Computed values

crystal, symmetry, functional, remark, result
TiMoAl2, Imm2, r2SCAN+D3(BJ)-ATM, -, ΔHf -0.30 eV atom⁻¹
Ga2NP, #115, r2SCAN, doubtful, ⟨ε∞⟩ 8.373; n∞ (orientational average) 2.894